| formula | symmetry | case | method | remark | result |
|---|---|---|---|---|---|
| NiRh2CoLa2 | C2/m | - | DFT-r2SCAN | - | volume per atom 17.3 Å3/atom |
| YLa3O | Pm-3m | P = 2 GPa | AM05 | without LO-TO splitting | highest-frequency Γ mode without LO–TO splitting 310 1/cm |
| Au2GeSTe2 | P3m1 | fixed In2GeSTe2 cell | MGGAC | doubtful: a control may not isolate what it is meant to, or may not be quite as described | D(E) averaged from about 0.2 eV below to about 0.2 eV above E_F 0.511 states/eV per atom |
| NiSi2P3 | Imm2 | +3% uniaxial strain along [100] | SCAN+rVV10 | - | D(E) averaged from about 0.2 eV below to about 0.2 eV above E_F 0.271 states/eV per atom |